Computed values

At the r2SCAN+rVV10 level, PtCs2I4Br2 (space group I4/mmm, no. 139) shows a volume of 38.2 Å3/atom.
According to DFT (r2SCAN), Zr5SiSb3 (space group P63/mcm, no. 193) has a volume of 21.0 Å3/atom.
According to DFT (r2SCAN), Pd2InSi (space group P21/c) has a volume of 16.8 Å3/atom.
At the r2SCAN+U level, TiWP3O12 (space group R3c, no. 161) shows a volume of 13.6 Å3/atom.